MACE-MPA-0 (machine-learned potential) run on β-PbLi (Pm-3m) finished: isotropic shear modulus μ (Hill approximation) = 14.57 GPa, VRH Young's modulus = 37.68 GPa, C11 = 42.44 GPa, C12 = 24.24 GPa, C44 = 19.98 GPa, Poisson's ratio (Voigt–Reuss–Hill average) = 0.293
MACE-MPA-0 (machine-learned potential) run on Pb3C2Ge (Imm2) finished: isotropic shear modulus μ (Hill approximation) = 25.60 GPa, VRH Young's modulus = 67.22 GPa